DFT results

tetragonal double perovskite TaHoBa$_{2}$O$_{6}$ was studied in PBEsol, where its average volume per atom equals 15 Å³ per atom. Within r2SCAN, Al$_{3}$Co$_{4}$SiGe$_{4}$ (I$\bar{4}$2m, #121) is found to have an average volume per atom of 14 Å³ per atom. Within PBEsol, NbK$_{2}$Br$_{2}$I$_{4}$ (C2/m, #12) is found to have an average volume per atom of 35 Å³ per atom. Within HSE06, Sn$_{2}$InNi$_{5}$ (Cmmm, #65) is found to have an average volume per atom of 14 Å³ per atom. Al$_{2}$La$_{2}$SiGeO$_{10}$ (C2, #5) was studied in PBEsol+D3, where its average volume per atom equals 12 Å³ per atom. Hf3Co (Pm-3n) was studied in r2SCAN, where its average volume per atom equals 18 Å³ per atom. Within r2SCAN, Cu$_{4}$Au (I4/m, #87) is found to have an average volume per atom of 13 Å³ per atom. ordered Ru$_{8}$Si$_{0.5}$Ge$_{0.5}$ (C2/m, #12) was studied in GFN1-xTB (tight binding), where its average volume per atom equals 14 Å³ per atom. VTa$_{2}$N$_{3}$ (R32, #155) was studied in PBEsol, where its average volume per atom equals 10 Å³ per atom. TiLi$_{2}$O$_{3}$ (C2/c, #15) was studied in vdW-DF-cx, where its average volume per atom equals 9 Å³ per atom. HfTiNiSi3 (Amm2) was studied in PBEsol, where its average volume per atom equals 15 Å³ per atom. Within PBEsol, Zn$_{5}$S$_{2}$SeTe$_{2}$ (R3m, #160) is found to have an average volume per atom of 23 Å³ per atom.